At the r2SCAN meta-GGA level, LuO4U [I4_1/amd] shows a ΔH_f of -3.72 eV/atom.

According to r2SCAN meta-GGA, AuLu3O4 [Cmcm] has a net magnetic moment μ of 0.00 μB/atom.